Calculated properties

evGW0@r2SCAN predicts that AgCdInSe3 (space group Cm, no. 8) has a calculated band gap of 0.50 eV.
HSE03 predicts that Cd2ZnSSe2 (space group P3m1, no. 156) has a calculated band gap of 1.55 eV.